gas-phase reaction NbCl4(SH) → NbCl4 + SH by ωB97M(2)//PBE0-D3(BJ) (remark: not checked against measurements) => bond dissociation enthalpy at 298 K 218.1 kJ/mol
the gas-phase reaction YCp2(NH2) → YCp2 + NH2 by ωB97M(2)//PBE0-D3(BJ) (remark: not checked against measurements) => bond dissociation enthalpy at 298 K 417.9 kJ/mol
gas-phase reaction AlMe2I → AlMeI + Me by ωB97M-V//PBE0-D3(BJ) (remark: not checked against measurements) => bond dissociation enthalpy at 298 K 349.2 kJ/mol, Gibbs energy of reaction at 298 K and 1 bar 305 kJ/mol, Gibbs energy of reaction at 500 K and 1 bar 273 kJ/mol, Gibbs energy of reaction at 700 K and 1 bar 242 kJ/mol
the gas-phase reaction GeF4(NMe3) → GeF4 + NMe3 by ωB97M(2)//PBE0-D3(BJ) (remark: not checked against measurements) => bond dissociation enthalpy at 298 K 93.6 kJ/mol
gas-phase reaction Mo(OH)4 → Mo(OH)3 + OH by ωB97M(2)//PBE0-D3(BJ) (remark: not checked against measurements) => bond dissociation enthalpy at 298 K 354.3 kJ/mol
the gas-phase reaction Hf(NCO)4 → Hf(NCO)3 + NCO by r²SCAN-D4//PBE0-D3(BJ) (remark: not checked against measurements) => bond dissociation enthalpy at 298 K 517.4 kJ/mol
gas-phase reaction Ir(thd)(C2H4)2 → Ir(thd)(C2H4) + C2H4, thd: 2,2,6,6-tetramethyl-3,5-heptanedionato by r²SCAN-D4//PBE0-D3(BJ) (remark: not checked against measurements) => bond dissociation enthalpy at 298 K 242.5 kJ/mol
the gas-phase reaction TaO(NH2)3 → TaO(NH2)2 + NH2 by ωB97M(2)//PBE0-D3(BJ) (remark: not checked against measurements; a structure keeps a stray imaginary mode) => bond dissociation enthalpy at 298 K 430.9 kJ/mol
gas-phase reaction SiH3(NMe2) → SiH2(NMe2) + H by PBE0-D3(BJ) => bond dissociation enthalpy at 298 K 351.0 kJ/mol, reaction entropy at 298 K and 1 bar 115 J/(mol K)
gas-phase reaction SiCl3(OtBu) → SiCl3 + OtBu by r²SCAN-D4//PBE0-D3(BJ) (remark: not checked against measurements) => bond dissociation enthalpy at 298 K 459.4 kJ/mol
gas-phase reaction Ti(SiH3)4 → Ti(SiH3)3 + SiH3 by ωB97M-V//PBE0-D3(BJ) (remark: not checked against measurements; a species has a lower, rearranged form) => bond dissociation enthalpy at 298 K 151.2 kJ/mol, Gibbs energy of reaction at 298 K and 1 bar 104 kJ/mol, Gibbs energy of reaction at 500 K and 1 bar 70 kJ/mol, Gibbs energy of reaction at 700 K and 1 bar 36 kJ/mol
the gas-phase reaction Sn(dmap)2 → Sn(dmap) + dmap, dmap: 1-dimethylamino-2-propoxo by r²SCAN-D4//PBE0-D3(BJ) (remark: not checked against measurements) => bond dissociation enthalpy at 298 K 356.8 kJ/mol